First-principles data

methylated amorphous SiO2 (a model of SiOCH), with 2.8 Si-CH3 and 1.4 OH per nm², reaction [C2H3O2]* + MoCl5 → Cl* + [C2H3O2]MoCl4 at a full inhibitor layer of acetic acid (bound by AcOH + OH* → C2H3O2* + H2O; 0.7 per nm²), 1.45 nm² cell by r2SCAN+rVV10 (remark: not checked against measurements; from a constrained structure, not a true saddle; one patch of a glass that a learned potential made; the slab may have a lower form) → transition-state energy (relative to the separated reactants) 0.68 eV, activation barrier (from the adsorbed state) 1.18 eV
amorphous Si3N4 with 4.3×10¹⁴ cm⁻² NH2 and 4.3×10¹⁴ cm⁻² NH, reaction [C2F3O2]* + MoCl5 → Cl* + [C2F3O2]MoCl4 at a full inhibitor layer of CF3COOH (bound by CF3COOH + NH2* → C2O2F3* + NH3; 3.4 per nm²), 1.16 nm² surface unit cell by optB88-vdW//r2SCAN+rVV10 (remark: not checked against measurements; its edge-sharing tetrahedra may be unusually reactive; one patch of a glass that a learned potential made; the slab has a lower form) → transition-state energy (relative to the separated reactants) 1.14 eV, activation barrier (from the adsorbed state) 1.96 eV, reaction energy (from the separated reactants to the adsorbed products) -0.41 eV, reaction energy (from the separated reactants to the separated products) 0.30 eV
amorphous HfO2 surface bearing 6.7 OH groups per nm², reaction Hf(NMe2)4 → HfC8H24N4(H)* (in which the surface's O-H bond parts, with what it took from the surface in brackets; Hf(NMe2)4 = tetrakis(dimethylamido)hafnium) at a full inhibitor layer of chlorotrimethylsilane (bound by SiMe3Cl + H* → SiC3H9* + HCl; 2.5 per nm²), less one molecule per cell,, 1.19 nm² surface unit cell by optB88-vdW//r2SCAN+rVV10 (remark: not checked against measurements; one patch of a glass that a learned potential made) → transition-state energy (relative to the separated reactants) -1.14 eV, activation barrier (from the adsorbed state) 0.23 eV, shift of the transition-state energy by the inhibitor (inhibited less uninhibited surface, each at its best site) 1.14 eV
bare W(110), reaction HfCp(OMe)3 → Hf(C5H5)(OMe)2* + OMe* (HfCp(OMe)3 = (cyclopentadienyl)trimethoxohafnium) at a full inhibitor layer of (dimethylamino)trimethylsilane (bound by SiMe3(NMe2) → SiC5H14N* + ½ H2; 2.0 per nm²), 1.48 nm² cell by optB88-vdW//r2SCAN+rVV10 (remark: not checked against measurements; from a constrained structure, not a true saddle; its electronic state is in doubt; the inhibitors move aside, over an unknown barrier) → transition-state energy (relative to the separated reactants) 1.14 eV, activation barrier (from the adsorbed state) 2.05 eV, shift of the transition-state energy by the inhibitor (inhibited less uninhibited surface, each at its best site) 3.95 eV
bare amorphous Al2O3, reaction MoF6 → MoF5* + F*, 1.11 nm² cell by optB88-vdW//r2SCAN+rVV10 (remark: r2SCAN+rVV10 missed its lab check on barriers; a higher saddle may lie on the way; one patch of a glass that a learned potential made) → transition-state energy (relative to the separated reactants) -2.24 eV
bare Ru(0001) surface, reaction [C2H2N3]H* + HfCp(NMe2)3 → [C2H2N3]Hf(C5H5)(NMe2)2* + HNMe2 (HfCp(NMe2)3 = (cyclopentadienyl)tris(dimethylamido)hafnium) at a full inhibitor layer of 1,2,4-triazole (bound by triazole → C2H3N3*; 3.8 per nm²), less one molecule per cell,, 1.57 nm² surface unit cell by rev-vdW-DF2//r2SCAN+rVV10 (remark: not checked against measurements; an unconfirmed saddle) → transition-state energy (relative to the separated reactants) -0.55 eV, activation barrier (from the adsorbed state) 0.49 eV